Simulation summary

interstitial oxygen in amorphous indium gallium oxide (In:Ga = 3:1), site average, E_F at the conduction-band edge, referenced to ½O2 / HSE06 (relaxed in HSE06) (remark: a learned potential made the glass; not checked against measurements, and a related check on crystals missed) / charged-state formation energy (q = 0) 0.93 eV / charged-state formation energy (q = -1) 0.79 eV / charged-state formation energy (q = -2) -0.35 eV
single water molecule incorporated molecularly or as two hydroxyl groups in amorphous indium gallium zinc oxide (In:Ga:Zn = 3:2:1), mean over sites beside voids, Fermi level at the conduction band minimum, against water vapour / hybrid DFT (HSE06) (remark: a learned potential made the glass; not checked against measurements, and a related check on crystals missed; without dispersion) / formation energy (charge 0, as two hydroxyls) -0.83 eV / formation energy (charge 0, as a whole molecule) -0.26 eV
CH3C(C)CH2 on the (111) surface of rhodium / r2SCAN+rVV10//rev-vdW-DF2 (remark: the same calculation in rev-vdW-DF2 missed its lab check; the slab's lower magnetic state isn't used) / formation energy relative to CH4(g) and H2(g) 3.20 eV
interstitial oxygen in amorphous indium gallium oxide (In:Ga = 2:1), relative to (1/2)O2 with E_F at the CB minimum, site whose relaxed q = 0 state is a peroxy group, bonds in Å: first O to Ga 1.90 and In 2.28, second O to Ga 1.89 and In 2.48 / DFT (r2SCAN) (remark: a learned potential made the glass; not checked against measurements, and a related check on crystals missed; a single hole may be bound too weakly; one site in one model; a lower form of another sort isn't counted) / charged-state formation energy (q = -1) 0.29 eV